Calculated properties

1. HfZrSn2S8 in C2/m: r2SCAN+D3(BJ) mean separation ⟨d⟩ between zirconium and its 6 closest neighbors 2.576 Å, mean separation ⟨d⟩ between hafnium and its 6 closest neighbors 2.556 Å